DFT results

According to HSE06, ThAsS(101) surface (space group P4/nmm) (3.6 Å thick film) has a computed energy band gap of 0.0 eV.

According to PBEsol+DMFT, Nb3Fe7CoAl (space group P3m1) (remark: not the ground state) has a largest long-lived d-shell local moment in the paramagnetic state of 0.976 Bohr magnetons and a largest instantaneous d-electron local moment of 2.039 Bohr magnetons.

At the PET-OMat-S (machine-learned potential) level, neutral V_{Br} in Cs2MoBr6 (space group Fm-3m) (pure-element reservoirs, 36-atom supercell) shows a defect formation energy of 1.3 eV.

At the PBEsol level, SrBiAs(001) surface (space group Cmcm) (6.5 Å thick film) shows a specific surface energy of 0.6 J/m2.

According to PET-MAD-S 1.6 (machine-learned potential), PbCd2ZnSe4 (space group Cm) (remark: without LO-TO splitting) has an ω_max(Γ) of 216 1/cm.

According to N12-SX, Mg2AgF5 (space group Cmcm) has a computed energy band gap of 4.1 eV.

At the r²SCAN level, GeC3 (space group P-4m2) (remark: doubtful: the cell and its end members may not have kept one structure) shows a ΔH_mix from the Fd-3m end members C and Ge of 823.6 meV atom⁻¹.

According to r²SCAN, AuAlS2(010) surface (space group P2/c) (10.6 Å thick film) has an electron affinity of 3.7 eV.

According to PBEsol, the (110) surface of Ca2Ti3O8 (space group C2/m) (5.2 Å film) has a computed lowest direct band-gap energy E_dir of 2.915 eV.

According to PBEsol, Rb2PdH2 (space group I4/mmm) has an atomic volume of 23 Å³/atom.

At the PBEsol level, K2CdSnS4(100) surface (space group I-4) (7.2 Å thick film) shows an electron affinity of 3.9 eV.

At the rVV10 level, a sheet of Hf2ZrTiSe8 (space group C2/m) (2 layers) shows a computed energy band gap of 0.3 eV.

According to BEEF-vdW, MgCu2GeSe4(100) surface (space group I-42m) (5.7 Å thick film) has an IP of 5.7 eV.

According to mBEEF, Ta4PdIr11 (space group P4/mmm) (pair in the middle configuration) (remark: doubtful: it includes the strain energy of another functional's geometry) has an E(pair) − E(isolated defects) of 0.095 eV.

At the vdW-DF-C09 level, LaTi2O6 (space group I-42m) shows an average DOS within approximately ±0.4 eV of the Fermi level of 0.498 states/eV per atom.

According to r²SCAN, Ba3SrTaNbO9 (space group P3m1) (remark: doubtful: the cell and its end members may not have kept one structure) has a mixing energy relative to Ba3SrNb2O9 and Ba3SrTa2O9 in the P-3m1 structure of -0.253 meV atom⁻¹.